Q: What does TASK give for a near-interface O vacancy with H incorporated in an amorphous Al<sub>2</sub>O<sub>3</sub>/bixbyite In<sub>2</sub>O<sub>3</sub>(001) stack (within non-crystalline Al<sub>2</sub>O<sub>3</sub>, 1.2 Å from interface no. 1) (remark: one site in one model; the passivant doesn't stay bonded at the defect; includes a wider rearrangement of the stack; its depth differs with its charge; the same calculation in HSE06 missed its lab check)?
A: The +3/+1 transition level above the VBM of bixbyite In<sub>2</sub>O<sub>3</sub> is 2.11 eV.